Computed values

At the r2SCAN meta-GGA level, a defect pair of a Ca-on-Al substitution and a La-on-Al substitution in α-alumina (charge -1, atom: Ca with 6 O at 2.05 to 2.35 Å, part of the defect) shows a net Bader charge on Ca in the ground state of 1.49 e.